Calculated properties

Calculations on Pd3Pb4 [R-3m] with hybrid DFT (HSE06) (remark: doubtful: it includes the strain energy of another functional's geometry) yield a formation energy per atom of -0.3 eV/atom. With DFT-PBEsol, we obtain for HgCrF6 [R-3] a magnetic moment per atom of 0.2 μB per atom. With PET-OMat-S (machine-learned potential), we obtain for Zr3Ga3Al2 [Pmmm] (biaxial ε∥ = +1.5%, (100) plane) an average volume per atom of 19 Å³ per atom. Calculations on RbGdTe2 [R-3m] (using the RbCeTe2 cell parameters) with DFT-PBEsol yield a calculated energy gap of 0.8 eV.